Simulation summary

At the HSE level, Na on the Hf site in monoclinic HfO₂ in P2₁/c (net spin 1 μB at charge 0 and 0 μB at charge -1, in a metastable form at charge -1) (remark: such values missed their lab check) shows a relaxation energy in charge state 0, from the equilibrium geometry of charge state -1 of 1.42 eV and a relaxation energy in charge state -1, from the equilibrium geometry of charge state 0 of 1.76 eV.